DFT results

A C substitutional on N (site 2 of 2) in Ti₄ZnN₃ (No. 194) (dopant: C, 5.56%) was studied in HSE06, where its density of states within about 0.4 eV of the Fermi energy equals 0.351 states/eV per atom.